{"formula": "KAgNi2F6", "sg": "P4/mmm", "xc": "r²SCAN+U", "formation enthalpy [eV/atom]": -2.26}
{"formula": "Ta2S3", "sg": "P2_1/m", "xc": "DFT (r2SCAN)", "absorption cross section per unit volume of a small sphere in water from 400 to 700 nm [μm²/μm³]": 12, "absorption cross section per unit volume of a small sphere in water from 700 to 1350 nm [μm²/μm³]": 7.2}
{"formula": "Sc2Pd4GaSn", "sg": "R-3m", "xc": "DFT (r2SCAN)", "mean atomic volume [Å³/atom]": 16.7}
{"formula": "Sc3RhInAl2Ge2", "sg": "Amm2", "xc": "DFT (r2SCAN)", "worst-axis ρ_0λ [×10⁻¹⁶ Ω m²]": 32.2}
{"formula": "Sr3CoNbO7", "sg": "Cm", "xc": "r²SCAN+U", "m*_DOS (electrons) [m₀]": 1.2, "300 K effective density of conduction-band states N_C [per cm³]": 3.2e+19, "separation between the lowest conduction band and the next one of the same spin [eV]": 0.92, "hole effective mass [m₀]": 1.0, "m*_DOS,h [m₀]": 3.0, "effective density of states at the valence band edge at 300 K [per cm³]": 1.3e+20}
{"formula": "Sr2PdAg3In4", "sg": "P-4m2", "xc": "DFT (r2SCAN)", "number of electrons in occupied 4d states per Pd atom": 9.4, "Pd 4d-band center vs. E_F (occupied states) [eV]": -2.85, "number of electrons in occupied 4d states per Ag atom": 9.8, "Ag 4d-band center vs. E_F (occupied states) [eV]": -5.15, "number of electrons in occupied 5s states per In atom": 1.4, "In 5s-band center vs. E_F (occupied states) [eV]": -5.51}
{"formula": "C15H9F9Sn", "sg": "P-1", "xc": "r²SCAN+rVV10", "formation enthalpy [eV/atom]": -0.52}
{"formula": "C14 Laves phase LuOs2", "xc": "DFT (r2SCAN)", "number of electrons in occupied 5d states per Lu atom": 2.2, "Lu 5d-band center vs. E_F (occupied states) [eV]": -2.89, "number of electrons in occupied 4f states per Lu atom": 14, "Lu 4f-band center vs. E_F (occupied states) [eV]": -4.35, "number of electrons in occupied 5d states per Os atom": 6.9, "Os 5d-band center vs. E_F (occupied states) [eV]": -3.20}